Task: estimate the rev-vdW-DF2//r²SCAN+rVV10 result for a full inhibitor layer of benzenethiol (bound by PhSH → C6H5S* + ½ H2) on bare Mo(110) surface (lateral cell area 1.54 nm², 2.0 molecules per square nanometre) (remark: r2SCAN+rVV10 missed its lab check on layers' densities and losses).
Answer: average energy change of the reaction per molecule -4.51 eV

Task: estimate the transition-state theory on optB88-vdW//r²SCAN+rVV10 result for the reaction [C5H7O2]* + MoOCl4 → Cl* + [C5H7O2]MoOCl3* at a full inhibitor layer of acetylacetone (enol) (bound by Hacac → C5H7O2* + ½ H2; 2.7 per nm²) on bare W(110) (1.48 nm² cell, gas at 10 Pa) (remark: not checked against measurements; each molecule is taken to wait as the bound ion; from a constrained structure, not a true saddle; other bonds change too; the adsorbed precursor is ionized, so this holds only at about one per cell; the top may be a constrained point on the way into the layer; with estimated vibrations).
Answer: common logarithm of the forward reaction rate coefficient (per second, from the adsorbed state) at 400 °C 4.8

Q: What does transition-state theory on r²SCAN+rVV10 give for the reaction O-H* + NiCp2 → O-Ni(C5H5)* + CpH (NiCp2 = bis(cyclopentadienyl)nickel) at a full inhibitor layer of (dimethylamino)trimethylsilane (bound by SiMe3(NMe2) + H* → SiC3H9* + C2H7N; 0.7 per nm²) on methylated amorphous SiO2 (a model of SiOCH), with 2.8 Si-CH3 and 1.4 OH per nm² (1.45 nm² cell, gas at 10 Pa) (remark: not checked against measurements; one patch of a glass that a learned potential made; the slab may have a lower form; with estimated vibrations)?
A: The Arrhenius activation energy for reaction from the adsorbed state (250 °C) is 1.43 eV, the log10 of the pre-exponential factor for the reaction from the adsorbed state in s⁻¹ at 250 °C is 11.7, the common logarithm of the forward reaction rate coefficient (per second, from the adsorbed state) at 250 °C is -2.1, the log10(k_−1/s⁻¹) for the reverse step at 250 °C is 6.6, the Arrhenius activation energy for desorption of the gaseous product at 250 °C is 0.59 eV and the log10 of the frequency factor for desorption of the gaseous product in s⁻¹ at 250 °C is 16.8.

Task: estimate the optB88-vdW//r²SCAN+rVV10 result for the reaction [C6H6N]* + GaCl3 → Cl* + [C6H6N]GaCl2 at a full inhibitor layer of aniline (bound by aniline + OH* → C6H6N* + H2O; 4.2 per nm²), less one molecule per cell, on amorphous HfO2 with 6.7 OH per nm² (1.19 nm² cell) (remark: not checked against measurements; from a constrained structure, not a true saddle; one patch of a glass that a learned potential made).
Answer: energy of the transition state with respect to the separated reactants -0.65 eV and ΔE‡ (from the adsorbed state) 0.54 eV

Q: What does rev-vdW-DF2//r²SCAN+rVV10 give for Mo(CO)6 adsorbed on a full inhibitor layer of 1-octanethiol (bound by OctSH → C8H17S* + ½ H2; 5.6 per nm²), less one molecule per cell, on clean (100) surface of TiN (in-plane cell area 1.78 nm²) (remark: not checked against measurements; its electronic state is in doubt; the reference layer relaxed to a lower form)?
A: The E_ads of the molecule (negative = bound) is -0.44 eV.

Task: estimate the r²SCAN+rVV10 result for the reaction [C4H9S]* + AlEt3 → Et* + [C4H9S]AlEt2 (AlEt3 = triethylaluminium) at a full inhibitor layer of butanethiol (bound by BuSH → C4H9S* + ½ H2; 5.7 per nm²) on bare Ru(0001) surface (in-plane cell area 1.57 nm²) (remark: not checked against measurements; from a constrained structure, not a true saddle).
Answer: energy of the transition state with respect to the separated reactants 2.72 eV and ΔE‡ (from the adsorbed state) 3.27 eV

Q: What does r²SCAN+rVV10 give for the reaction butanal → C4H7O* + H* (by C-H scission, with the H going to the surface's N) on bare cubic TaN(100), distorted (in-plane cell area 1.54 nm²) (remark: its electronic state is in doubt; the ideal slab's distortion is peculiar to this cell)?
A: The Bader charge of the reacting Ta atom at the transition state is 1.99 e, the Bader charge of the reacting N atom at the transition state is -1.69 e, the Bader charge of the reacting C atom at the transition state is -0.36 e and the Bader charge of the reacting H atom at the transition state is 0.35 e.

Q: What does r²SCAN+rVV10 give for the reaction Mo(cht)(CO)3 → Mo(cht)(CO)2* + CO* (Mo(cht)(CO)3 = tricarbonyl(cycloheptatriene)molybdenum) on bare Co(0001) surface (in-plane cell area 0.84 nm²) (remark: not checked against measurements)?
A: The reaction energy from the separated reactants to the adsorbed products, with the surface annealed is -3.46 eV.

Task: estimate the rev-vdW-DF2//r²SCAN+rVV10 result for the reaction RuO4 → RuO3* + O* at a full inhibitor layer of butyltrihydroxysilane (bound by Si(nBu)(OH)3 → SiC4H11O3* + ½ H2; 5.4 per nm²), less one molecule per cell, on bare Cu(111) surface (in-plane cell area 1.48 nm²) (remark: not checked against measurements; the inhibitors move aside, over an unknown barrier; the reference layer relaxed to a lower form; the top may be a constrained point on the way into the layer).
Answer: energy of the transition state with respect to the separated reactants 0.10 eV and shift of the transition-state energy by the inhibitor, inhibited less uninhibited surface, each at its best site 1.90 eV

Task: estimate the HSE06-D3(BJ)//r²SCAN+rVV10 result for the reaction O-[C3H9Si]* + MoO2Cl2 → O-MoOCl2(O[C3H9Si])* at a full inhibitor layer of (dimethylamino)trimethylsilane (bound by SiMe3(NMe2) + H* → SiC3H9* + C2H7N; 3.3 per nm²) on Si0.5Ge0.5(100), with OH on each dimer's Si and H on its Ge, on alternate sides of the row (1.22 nm² cell) (remark: not checked against measurements; one random arrangement of the alloy).
Answer: reaction energy with the products still adsorbed, referenced to the separated reactants 0.73 eV

Q: What does HSE06-D3(BJ)//r²SCAN+rVV10 give for the reaction [C6H6N]* + MoO2Cl2 → Cl* + [C6H6N]MoO2Cl at a full inhibitor layer of aniline (bound by aniline + OH* → C6H6N* + H2O; 3.6 per nm²), less one molecule per cell, on native oxide of Co metal (wurtzite CoO(0001) model, 5.7 bridging OH groups per nm²) (in-plane cell area 1.40 nm²) (remark: not checked against measurements)?
A: The reaction energy with the products still adsorbed, referenced to the separated reactants is -1.91 eV.

Task: estimate the optB88-vdW//r²SCAN+rVV10 result for the reaction O-[C3H9Si]* + MoO2(acac)2 → O-MoO(acac)2(O[C3H9Si])* (MoO2(acac)2 = bis(acetylacetonato)dioxomolybdenum) at a full inhibitor layer of (dimethylamino)trimethylsilane (bound by SiMe3(NMe2) + H* → SiC3H9* + C2H7N; 2.7 per nm²), less one molecule per cell, on amorphous Al2O3 with 7.2 OH per 100 Å² of surface (in-plane cell area 1.11 nm²) (remark: not checked against measurements; an unconfirmed saddle; crowded by its periodic images; one patch of a glass that a learned potential made; the slab has a lower form).
Answer: ΔE‡ (from the adsorbed state) 2.51 eV

Q: What does r²SCAN+rVV10 give for H2 adsorbed on disordered RuO2 layer on Ru(0001), with 3.8 OH per nm² (a model of ruthenium's native oxide), carrying the product of O-H* + MoO2Br2 → O-MoO2Br* + HBr (1.57 nm² cell) (remark: not checked against measurements; one patch of a glass that a learned potential made)?
A: The E_ads of the molecule (negative = bound) is -0.10 eV.

Q: What does optB88-vdW//r²SCAN+rVV10 give for the reaction RuCp2 → Ru(C5H5)* + C5H5* (opening one of the surface's Si-N bonds; RuCp2 = bis(cyclopentadienyl)ruthenium) on amorphous Si3N4 bearing 4.3 fluorine atoms and 4.3 NH groups per square nanometer (in-plane cell area 1.16 nm²) (remark: r2SCAN+rVV10 missed its lab check on barriers; a higher saddle may lie on the way; crowded by its periodic images; its edge-sharing tetrahedra may be unusually reactive; one patch of a glass that a learned potential made; the saddle covers only part of the step; the slab has a lower form)?
A: The ΔE‡ (from the adsorbed state) is 2.71 eV and the energy of the transition state with respect to the separated reactants is 1.93 eV.

Q: What does transition-state theory on HSE06-D3(BJ)//r²SCAN+rVV10 give for tricarbonyl(trimethylenemethane)ruthenium adsorbed on a full inhibitor layer of butanethiol (bound by BuSH + NH2* → C4H9S* + NH3; 3.4 per nm²), less one molecule per cell, on (NH2 + H)/Si(100)-(2×1) (1 NH2 and 1 H per dimer, all NH2 on the same side of the row) (1.18 nm² slab cell, gas phase at 10 Pa) (remark: not checked against measurements; with estimated vibrations)?
A: The log10 of the equilibrium fractional coverage of the molecular (non-dissociated) precursor state at 250 °C, ignoring its reactions is -8.7.